First-principles data

| Crystal | Space group | Case | Functional | Calculated band gap [eV] |
|---|---|---|---|---|
| Zr4C2SbS (11-20) | P-6m2 | film thickness 5.1 Å | hybrid DFT (HSE06) | 0.00 |
| ordered InSe0.5S0.5 | Imm2 | - | r2SCAN+rVV10 | 1.05 |